- IGZO (InGaZnO4) (space group P2/m), Hf_In–Li_Zn center, Ga and Zn ordered in rows, charge +1, spin 1/2, on the In site with 6 O at a mean 2.19 Å, about C1 symmetry, nucleus: Li with 5 O at 1.93 to 2.23 Å, part of the defect, 2.14 Å from the atom with the most spin: HSE06 smallest-magnitude principal component of the ⁷Li HFC tensor 2.13 MHz, intermediate-magnitude principal component of the ⁷Li HFC tensor -3.92 MHz, ⁷Li A-tensor eigenvalue with the largest absolute value -4.65 MHz